With MACE-MPA-0+D3(BJ) (machine-learned potential), we obtain for the neutral Ti vacancy (site 1 of 3) in Ti<sub>3</sub>Si<sub>5</sub>C<sub>8</sub> (space group Pm) (32-atom cell, from the pure elements) a defect formation energy of 1.40 eV.